Relaxed structures from a DFT study of In on Ga's site at the P core of the 90° Shockley partial in GaP (F-43m)

They can include metastable forms and reference structures, such as a clean host or a free molecule. Learned potentials proposed many of the starting structures, and made any amorphous part.

The defect in the dipole's cell (Ga287InP288, charge -3, net moment 1 μB), relaxed in r2SCAN:
576
Lattice="18.8726 -18.9398 0.0166 21.1277 18.9398 -0.0294 0 0 15.4207" pbc="T T T"
P 19.657 -16.181 0.04
Ga 21.853 -15.384 0.032
P 15.078 -13.015 0.033
P 21.751 -13.022 0.018
Ga 17.305 -12.225 0.028
P 17.278 -9.855 0.017
P 10.555 -9.841 0.021
Ga 19.506 -9.072 0.01
Ga 12.802 -9.048 0.009
P 19.539 -6.707 0.005
Ga 28.327 -6.023 0
Ga 8.265 -5.876 0.025
Ga 15.098 -5.897 0.004
P 34.799 -3.582 0.046
P 8.179 -3.515 0.025
Ga 3.663 -2.76 0.034
P 17.826 -0.402 -0.005
P 36.721 -0.418 0.024
Ga 29.408 3.428 0.017
Ga 16.01 3.619 -0.006
Ga 36.332 3.55 0.004
P 29.443 5.842 0.015
P 22.689 5.918 -0.009
P 16.077 5.961 -0.003
Ga 18.283 6.735 -0.007
Ga 24.936 6.691 -0.007
Ga 31.679 6.704 0.002
P 18.295 9.087 0.001
P 24.961 9.062 -0.001
Ga 13.875 9.846 0.012
Ga 20.508 9.871 -0.003
Ga 27.199 9.856 0.009
P 13.839 12.188 0.042
P 20.466 12.228 0.003
P 27.168 12.228 0.002
Ga 16.026 13.012 0.013
Ga 22.681 13.017 0.001
P 22.578 15.375 0.005
Ga 18.107 16.166 0.011
Ga 30.542 -2.866 0.089
P 30.205 -0.606 0.066
P 3.335 -0.403 0.097
Ga 34.442 0.3 0.089
Ga 1.094 0.395 0.06
Ga 7.604 0.391 0.059
Ga 13.39 0.594 0.232
Ga 11.169 0.589 1.298
P 11.772 -3.426 1.795
Ga 23.397 0.392 1.841
P 10.562 2.834 1.828
P 25.05 -12.983 1.917
Ga 20.646 -12.231 1.945
P 20.609 -9.869 1.936
P 27.224 -9.86 1.907
P 13.921 -9.846 1.945
Ga 16.16 -9.058 1.946
Ga 22.821 -9.076 1.93
Ga 29.448 -9.127 1.918
P 29.435 -6.802 1.913
P 16.195 -6.687 1.945
P 22.841 -6.721 1.924
P 9.45 -6.628 1.948
Ga 18.441 -5.909 1.934
Ga 25.057 -5.948 1.913
Ga 11.709 -5.814 1.882
P 25.135 -3.595 1.902
P 18.563 -3.545 1.934
Ga 27.35 -2.836 1.887
Ga 14.121 -2.694 1.905
Ga 20.812 -2.748 1.913
P 27.602 -0.487 1.859
P 21.125 -0.395 1.901
Ga 16.83 0.402 1.946
Ga 37.774 0.392 1.948
P 23.697 2.749 1.898
P 4.086 2.761 1.94
P 17.044 2.767 1.921
Ga 25.991 3.496 1.894
Ga 6.252 3.611 1.9
Ga 19.26 3.563 1.919
Ga 12.723 3.677 1.895
P 19.363 5.925 1.921
P 26.062 5.881 1.913
P 32.799 5.939 1.938
P 12.77 6.003 1.917
Ga 8.376 6.745 1.873
Ga 14.983 6.735 1.923
Ga 21.587 6.715 1.92
Ga 28.324 6.654 1.947
P 14.984 9.075 1.933
P 21.617 9.079 1.926
P 28.34 9.055 1.935
Ga 17.185 9.87 1.928
Ga 23.845 9.868 1.926
P 17.14 12.219 1.934
P 23.815 12.234 1.931
Ga 19.341 13.012 1.931
Ga 26.044 13.04 1.934
P 19.235 15.362 1.933
Ga 21.425 16.167 1.928
P 21.138 18.529 1.937
P 16.334 -16.179 1.972
Ga 18.542 -15.381 1.966
P 18.432 -13.017 1.953
Ga 13.926 -12.232 1.959
Ga 9.441 -9.027 1.96
Ga 31.613 -5.955 1.99
P 31.579 -3.615 2.046
P 4.833 -3.534 1.967
Ga 7.062 -2.685 1.993
Ga 33.735 -2.698 1.979
P 14.635 -0.38 1.975
P 33.282 -0.412 1.986
Ga 4.471 0.405 2.006
P 30.368 2.576 2.013
In 32.829 3.358 1.963
P 6.756 -0.329 2.114
Ga 29.881 0.25 2.167
P 11.32 -0.347 3.524
Ga 26.556 0.351 3.734
Ga 26.118 -9.112 3.839
P 26.112 -6.777 3.839
P 12.812 -6.628 3.843
Ga 28.335 -6.084 3.835
Ga 21.763 -5.919 3.849
P 28.324 -3.774 3.803
P 21.874 -3.56 3.842
Ga 24.101 -2.775 3.826
Ga 10.756 -2.64 3.775
P 24.345 -0.418 3.821
Ga 34.501 0.318 3.806
P 13.749 2.77 3.811
P 20.347 2.763 3.842
P 7.294 2.888 3.848
Ga 15.955 3.555 3.843
Ga 22.595 3.552 3.829
Ga 9.488 3.66 3.774
P 16.049 5.917 3.849
P 22.7 5.921 3.841
P 9.476 5.997 3.793
Ga 18.26 6.709 3.848
Ga 24.947 6.703 3.838
Ga 11.681 6.753 3.843
P 11.671 9.083 3.844
P 24.981 9.082 3.848
P 19.661 -16.179 3.894
Ga 21.861 -15.383 3.886
P 15.084 -13.016 3.882
P 21.752 -13.024 3.872
Ga 17.309 -12.227 3.878
Ga 23.953 -12.231 3.859
P 17.281 -9.86 3.87
P 23.909 -9.88 3.854
P 10.554 -9.848 3.892
Ga 19.507 -9.076 3.864
Ga 12.793 -9.024 3.866
P 19.54 -6.713 3.858
Ga 15.078 -5.87 3.871
Ga 8.338 -5.772 3.883
P 34.828 -3.586 3.882
P 15.174 -3.499 3.876
P 8.362 -3.359 3.887
Ga 3.637 -2.767 3.884
Ga 17.465 -2.736 3.86
P 3.318 -0.407 3.885
P 17.815 -0.387 3.909
P 36.762 -0.417 3.892
Ga 1.086 0.397 3.88
Ga 13.53 0.391 3.885
Ga 20.068 0.405 3.856
P 27.047 2.691 3.862
Ga 36.341 3.554 3.883
P 29.432 5.837 3.898
Ga 31.678 6.694 3.876
P 18.282 9.067 3.852
Ga 13.883 9.844 3.859
Ga 20.496 9.861 3.854
Ga 27.224 9.892 3.857
P 13.855 12.179 3.875
P 20.456 12.218 3.859
P 27.223 12.284 3.855
Ga 16.039 13.01 3.864
Ga 22.669 13.01 3.856
P 22.558 15.368 3.858
Ga 18.131 16.166 3.869
Ga 30.453 -2.912 3.997
P 34.167 2.678 3.989
Ga 29.382 3.426 3.951
Ga 7.742 0.582 4.112
P 29.893 -0.616 4.48
Ga 9.959 0.581 5.171
P 27.832 -0.619 5.453
Ga 27.351 -2.919 5.716
P 10.533 2.827 5.684
Ga 12.733 3.585 5.746
Ga 8.379 6.735 5.736
P 16.349 -16.175 5.843
Ga 18.554 -15.38 5.83
P 18.432 -13.016 5.81
P 25.047 -12.982 5.799
Ga 13.949 -12.223 5.807
Ga 20.647 -12.23 5.802
P 20.609 -9.868 5.793
P 27.223 -9.863 5.768
P 13.926 -9.843 5.791
Ga 16.165 -9.063 5.795
Ga 22.822 -9.076 5.78
Ga 29.439 -9.112 5.787
Ga 9.439 -9.025 5.815
P 29.428 -6.783 5.785
P 16.202 -6.695 5.786
P 22.842 -6.722 5.776
P 9.448 -6.629 5.812
Ga 25.062 -5.96 5.767
Ga 31.634 -6.019 5.826
Ga 18.444 -5.914 5.784
Ga 11.705 -5.816 5.789
P 4.808 -3.559 5.802
P 18.568 -3.554 5.777
P 25.131 -3.609 5.755
P 11.759 -3.424 5.785
Ga 20.814 -2.755 5.772
Ga 33.727 -2.797 5.808
Ga 7.023 -2.699 5.796
Ga 14.079 -2.673 5.825
P 21.121 -0.401 5.78
P 33.477 -0.442 5.767
Ga 4.308 0.395 5.842
Ga 16.676 0.41 5.83
Ga 23.348 0.41 5.757
Ga 37.81 0.401 5.811
P 4.077 2.764 5.801
P 17.024 2.764 5.776
P 23.669 2.763 5.77
Ga 25.941 3.539 5.758
Ga 32.953 3.52 5.844
Ga 6.253 3.61 5.796
Ga 19.253 3.552 5.768
P 12.76 5.938 5.756
P 19.359 5.918 5.773
P 26.047 5.91 5.775
P 32.848 5.902 5.794
Ga 14.966 6.716 5.775
Ga 21.586 6.706 5.769
Ga 28.309 6.683 5.802
P 14.977 9.064 5.786
P 21.613 9.07 5.778
P 28.333 9.073 5.791
Ga 17.182 9.857 5.78
Ga 23.842 9.856 5.777
P 17.144 12.207 5.786
P 23.806 12.221 5.78
Ga 19.343 13.011 5.79
Ga 26.032 13.022 5.778
P 19.244 15.365 5.797
Ga 21.437 16.172 5.793
P 21.186 18.538 5.804
P 31.593 -3.694 5.87
P 6.495 -0.383 5.868
P 14.383 -0.321 5.943
P 30.699 2.692 5.866
Ga 31.258 0.368 6.102
P 9.804 -0.372 7.377
Ga 26.846 0.367 7.51
Ga 10.403 -2.665 7.625
P 24.523 -0.409 7.603
P 27.118 2.721 7.645
Ga 9.503 3.631 7.627
Ga 21.863 -15.379 7.745
P 15.077 -13.019 7.741
P 21.758 -13.016 7.729
Ga 17.306 -12.227 7.738
Ga 23.951 -12.192 7.715
P 10.559 -9.862 7.741
P 17.277 -9.857 7.727
P 23.919 -9.846 7.71
Ga 12.8 -9.055 7.722
Ga 19.506 -9.072 7.721
Ga 26.135 -9.079 7.694
P 12.838 -6.673 7.697
P 19.54 -6.706 7.715
P 26.144 -6.734 7.697
Ga 28.361 -5.982 7.707
Ga 8.264 -5.874 7.738
Ga 15.096 -5.9 7.716
Ga 21.77 -5.915 7.706
P 21.889 -3.551 7.698
P 28.4 -3.639 7.684
P 34.816 -3.612 7.736
P 8.178 -3.514 7.737
P 15.221 -3.538 7.708
Ga 3.665 -2.76 7.747
Ga 17.489 -2.753 7.709
Ga 24.125 -2.756 7.679
P 17.822 -0.402 7.709
P 36.741 -0.413 7.73
Ga 34.484 0.327 7.733
Ga 20.052 0.407 7.694
P 7.346 2.776 7.702
P 20.332 2.764 7.702
P 13.819 2.891 7.7
Ga 29.443 3.453 7.748
Ga 36.309 3.548 7.735
Ga 16.008 3.62 7.703
Ga 22.578 3.559 7.697
P 22.686 5.921 7.703
P 29.438 5.854 7.725
P 9.47 5.971 7.658
P 16.076 5.962 7.704
Ga 11.681 6.721 7.681
Ga 18.282 6.735 7.702
Ga 24.933 6.696 7.707
Ga 31.687 6.674 7.722
P 11.673 9.055 7.687
P 18.295 9.086 7.709
P 24.959 9.066 7.711
Ga 13.88 9.835 7.718
Ga 20.508 9.87 7.708
Ga 27.196 9.858 7.72
P 13.847 12.174 7.748
P 20.467 12.226 7.715
P 27.167 12.23 7.713
Ga 16.039 12.986 7.714
Ga 22.682 13.016 7.712
P 22.58 15.374 7.717
Ga 18.114 16.163 7.72
P 19.669 -16.178 7.757
Ga 30.604 -2.881 7.829
P 3.341 -0.403 7.811
Ga 1.103 0.397 7.779
Ga 7.603 0.392 7.77
P 34.09 2.703 7.761
Ga 13.389 0.594 7.943
P 31.1 -0.635 8.216
Ga 11.169 0.589 9.008
P 11.771 -3.427 9.506
P 27.636 -0.467 9.513
P 10.561 2.834 9.538
P 25.05 -12.981 9.628
P 20.613 -9.866 9.646
P 27.223 -9.86 9.618
Ga 22.826 -9.07 9.639
Ga 29.445 -9.13 9.626
P 29.433 -6.804 9.624
P 22.85 -6.714 9.633
Ga 18.438 -5.913 9.644
Ga 25.069 -5.938 9.622
Ga 11.708 -5.815 9.592
P 25.153 -3.581 9.611
P 18.565 -3.547 9.644
Ga 27.372 -2.825 9.604
Ga 14.12 -2.695 9.616
Ga 20.816 -2.748 9.625
P 33.338 -0.506 9.59
P 21.139 -0.394 9.608
Ga 23.416 0.398 9.555
P 17.041 2.769 9.631
P 23.703 2.754 9.607
Ga 25.998 3.499 9.609
Ga 6.256 3.612 9.611
Ga 19.256 3.565 9.632
Ga 12.723 3.676 9.606
P 32.798 5.821 9.647
P 19.361 5.927 9.633
P 26.063 5.883 9.623
P 12.771 6.001 9.627
Ga 8.376 6.745 9.583
Ga 14.984 6.731 9.634
Ga 21.586 6.717 9.633
P 14.986 9.07 9.644
P 21.615 9.079 9.638
P 28.338 9.06 9.645
Ga 17.187 9.865 9.64
Ga 23.843 9.869 9.639
P 17.143 12.213 9.647
P 23.814 12.235 9.643
Ga 19.342 13.011 9.643
Ga 26.043 13.04 9.645
P 19.234 15.365 9.646
Ga 21.426 16.166 9.641
P 16.338 -16.178 9.682
Ga 18.547 -15.378 9.677
P 18.435 -13.015 9.663
Ga 13.913 -12.266 9.669
Ga 20.649 -12.228 9.655
P 13.909 -9.871 9.655
Ga 16.152 -9.072 9.656
Ga 9.443 -9.032 9.669
P 16.191 -6.696 9.655
P 9.45 -6.631 9.658
Ga 31.626 -6.018 9.713
P 4.833 -3.534 9.679
Ga 33.744 -2.809 9.673
Ga 7.062 -2.684 9.704
P 14.634 -0.38 9.687
Ga 4.474 0.405 9.719
Ga 16.827 0.404 9.659
Ga 37.775 0.395 9.665
P 30.494 2.629 9.719
P 4.093 2.762 9.652
Ga 32.853 3.395 9.668
Ga 28.322 6.663 9.659
P 21.137 18.529 9.651
P 31.587 -3.692 9.782
P 6.757 -0.328 9.826
Ga 29.831 0.316 9.897
P 11.319 -0.347 11.235
Ga 26.616 0.342 11.447
P 26.114 -6.772 11.55
Ga 28.336 -6.077 11.548
P 28.33 -3.764 11.52
P 21.883 -3.557 11.55
Ga 24.112 -2.769 11.539
Ga 10.756 -2.64 11.485
P 24.385 -0.414 11.523
Ga 34.429 0.349 11.524
P 13.748 2.77 11.522
Ga 22.596 3.551 11.54
Ga 9.489 3.659 11.485
P 9.475 5.995 11.503
P 19.669 -16.179 11.6
Ga 21.867 -15.381 11.595
P 15.079 -13.025 11.593
P 21.753 -13.023 11.582
Ga 17.306 -12.232 11.588
Ga 23.954 -12.229 11.569
P 10.56 -9.867 11.591
P 17.279 -9.864 11.579
P 23.91 -9.878 11.564
Ga 19.506 -9.077 11.573
Ga 26.119 -9.108 11.55
Ga 12.793 -9.03 11.574
P 19.541 -6.713 11.566
P 12.812 -6.633 11.551
Ga 15.077 -5.873 11.58
Ga 21.766 -5.917 11.558
Ga 8.337 -5.771 11.591
P 34.828 -3.598 11.604
P 15.175 -3.501 11.585
P 8.362 -3.358 11.597
Ga 3.637 -2.768 11.595
Ga 17.466 -2.736 11.569
P 3.316 -0.408 11.597
P 17.82 -0.387 11.617
P 36.714 -0.41 11.583
Ga 1.083 0.395 11.593
Ga 13.528 0.391 11.596
Ga 20.076 0.404 11.563
P 27.084 2.691 11.557
P 34.083 2.718 11.569
P 20.347 2.763 11.55
P 7.295 2.887 11.559
Ga 29.425 3.447 11.646
Ga 36.308 3.543 11.571
Ga 15.954 3.556 11.555
P 29.433 5.848 11.606
P 16.048 5.917 11.562
P 22.701 5.92 11.551
Ga 18.259 6.711 11.561
Ga 24.949 6.701 11.551
Ga 31.686 6.668 11.575
Ga 11.68 6.75 11.552
P 11.67 9.079 11.552
P 18.281 9.069 11.568
P 24.981 9.081 11.559
Ga 13.886 9.826 11.577
Ga 20.495 9.861 11.566
Ga 27.223 9.892 11.568
P 13.862 12.155 11.604
P 20.454 12.22 11.571
P 27.223 12.284 11.566
Ga 16.041 12.996 11.581
Ga 22.668 13.01 11.569
P 22.557 15.368 11.57
Ga 18.124 16.172 11.578
Ga 30.463 -2.906 11.703
Ga 7.743 0.582 11.823
P 29.918 -0.598 12.12
Ga 9.959 0.581 12.883
P 27.859 -0.61 13.191
Ga 27.362 -2.913 13.446
P 10.533 2.827 13.395
Ga 8.377 6.733 13.445
P 16.342 -16.178 13.525
Ga 18.549 -15.384 13.524
P 18.429 -13.019 13.519
P 25.046 -12.985 13.509
Ga 13.951 -12.219 13.519
Ga 20.644 -12.232 13.511
P 20.607 -9.869 13.502
P 27.221 -9.867 13.477
P 13.928 -9.84 13.5
Ga 16.167 -9.061 13.505
Ga 22.82 -9.077 13.489
Ga 29.437 -9.115 13.494
Ga 9.439 -9.026 13.512
P 29.42 -6.79 13.496
P 16.203 -6.694 13.495
P 22.84 -6.721 13.486
P 9.448 -6.63 13.514
Ga 25.059 -5.955 13.477
Ga 31.624 -6.019 13.538
Ga 18.446 -5.913 13.493
Ga 11.706 -5.816 13.497
P 4.808 -3.56 13.512
P 18.571 -3.553 13.485
P 25.135 -3.602 13.468
P 11.76 -3.424 13.494
Ga 20.818 -2.754 13.48
Ga 33.71 -2.802 13.524
Ga 7.023 -2.7 13.506
Ga 14.08 -2.673 13.534
P 21.135 -0.402 13.483
P 33.474 -0.448 13.496
Ga 16.679 0.41 13.538
Ga 23.369 0.402 13.466
Ga 37.776 0.395 13.517
P 4.077 2.763 13.512
P 17.025 2.763 13.486
P 23.678 2.757 13.472
Ga 25.953 3.526 13.458
Ga 32.947 3.532 13.494
Ga 6.252 3.609 13.507
Ga 12.732 3.585 13.458
Ga 19.254 3.551 13.477
P 12.76 5.939 13.468
P 19.359 5.917 13.484
P 26.052 5.901 13.483
P 32.85 5.911 13.505
Ga 14.966 6.714 13.491
Ga 21.587 6.705 13.48
Ga 28.311 6.68 13.517
P 14.977 9.061 13.506
P 21.614 9.069 13.488
P 28.334 9.072 13.501
Ga 17.18 9.862 13.497
Ga 23.843 9.855 13.488
P 17.139 12.213 13.51
P 23.807 12.22 13.491
Ga 19.34 13.015 13.501
Ga 26.032 13.021 13.488
P 19.237 15.37 13.506
Ga 21.431 16.174 13.503
P 21.165 18.538 13.508
P 31.579 -3.696 13.584
P 6.495 -0.384 13.578
Ga 4.307 0.395 13.552
P 30.708 2.701 13.561
P 14.384 -0.321 13.652
Ga 31.288 0.379 13.749
P 9.804 -0.372 15.088
Ga 26.871 0.336 15.234
Ga 10.404 -2.666 15.334
P 24.514 -0.413 15.328
P 34.154 2.672 15.345
Ga 9.503 3.632 15.338
Ga 23.944 -12.202 15.425
P 23.908 -9.858 15.42
Ga 26.121 -9.098 15.404
P 26.117 -6.761 15.407
P 12.84 -6.667 15.405
Ga 21.767 -5.916 15.416
P 28.366 -3.707 15.403
P 21.885 -3.554 15.408
P 15.223 -3.536 15.417
Ga 17.491 -2.752 15.417
Ga 24.117 -2.753 15.391
Ga 20.058 0.405 15.397
P 27.101 2.704 15.352
P 7.345 2.775 15.413
P 20.336 2.762 15.408
P 13.82 2.891 15.411
Ga 22.585 3.554 15.401
P 9.47 5.971 15.368
Ga 11.68 6.723 15.392
P 11.672 9.057 15.397
